| Compound | Space group | Case | Method | Remark | Result |
|---|---|---|---|---|---|
| InAl₄P₄Sb | R3m | neutral In on the Al site (In(Al)) (site 4 of 4), relative to the pure elements, supercell of 40 atoms | PBEsol | - | formation energy 0.62 eV |
| MgScAu₂Si₂(112̄0) surface | P6̄m2 | 8.4 Å thick film | r2SCAN+SOC | - | surface energy 1.44 J/m2 |
| Mg₂YGe₂ | I4/mmm | - | GAM | - | density of states within about 0.4 eV of the Fermi level 0.405 states/eV per atom |
| InGa5P4As2 | Pm | - | MS2 | - | computed widest gap near the Fermi level 1.213 eV; computed gap between filled and empty levels 1.213 eV |
| Ta₅Ti₂C₇ | R3̄m | - | BEEF-vdW | doubtful: it includes the strain energy of another functional's geometry | formation energy -0.72 eV/atom |
| Y3CuGa2Al3 | P31m | neutral Al vacancy, 27-atom cell | HSE12s | - | density of states within about 0.4 eV of the Fermi level 0.322 states/eV per atom |
| W₂TiMoTe₈ | P6̄m2 | - | r2SCAN+rVV10 | - | lattice constant a 3.585 Å; lattice constant c 28.24 Å |
| Hf₂Cr₃Al | R3̄m | Ge-for-Al substitution (Ge(Al)), 1 in every 4 substituted | PBEsol | - | substitution energy -0.77 eV |
| HfNbCoSi₂ | C2/m | - | MACE-MPA-0 (machine-learned potential) | without LO-TO splitting | highest zone-center phonon 455 cm-1 |
| dibarium nitride (Ba₂N) | R3̄m | (112̄0) surface, 3.9 Å thick film | r2SCAN | - | density of states within about 0.2 eV of the Fermi level 0.521 states/eV per atom |
| Sc5Ga2Si | Fmmm | neutral Sc-on-Ga antisite, 32-atom cell | r2SCAN | - | mean outward shift of the defect site's first shell of neighbours 0.095 Å; largest shift of a host atom 0.205 Å |
| RbK₃Cu₂As₂ | Pm | neutral H interstitial (Hᵢ), relative to the pure elements, supercell of 32 atoms | HSE06 | - | formation energy 1.12 eV |
| Li₅CuO₄ | C2/m | - | WC | doubtful: it includes the strain energy of another functional's geometry | formation energy -1.62 eV/atom |
| Pt₇Ag₂(0001) surface | P3̄1m | 6.9 Å thick film | WC | doubtful: it includes the strain energy of another functional's geometry | surface energy 1.59 J/m2 |
| ZrCuGa | F-43m | (110) surface, 8.4 Å film | r2SCAN | - | surface energy 2.09 J/m2 |
| Cd₄Zn₆SeS₃Te₆ | Cm | - | PET-MAD-S 1.6+D3(BJ) (machine-learned potential) | - | volume 27.0 Å³/atom |
| strontium orthosilicate (Sr₂SiO₄) | P2₁/m | (110) surface, 7.7 Å thick film | SCAN+rVV10 | doubtful: it includes the strain energy of another functional's geometry | surface energy 1.27 J/m2 |
| Ru3GaAl2 | Cmmm | (010) surface, 19.0 Å film | LDA | doubtful: it includes the strain energy of another functional's geometry | surface energy 2.70 J/m2 |
| PdTaF6 | C2/m | - | rVV10 | - | computed band gap 0.00 eV |
| CuAgGe₂P₂S₂ | Pm | - | r2SCAN+SOC | - | density of states within about 0.4 eV of the Fermi level 0.102 states/eV per atom |
| Ga₂TeSe₄ | C2/m | - | r2SCAN+D3(BJ) | - | volume 26.3 Å³/atom |
| FeCo6Pd | P3m1 | - | EAM (force field) | - | lowest optical phonon at the zone centre (negative if imaginary) 46.37 cm⁻¹ |
| NaMg₂InSe₄(100) surface | I4̄2m | 6.2 Å thick film | r2SCAN+D3(BJ) | - | computed band gap 1.92 eV |
| NiAgCu₂ | P4/mmm | Au-for-Ni substitution (Au(Ni)), 1 in every 8 substituted | r2SCAN | - | substitution energy -0.24 eV |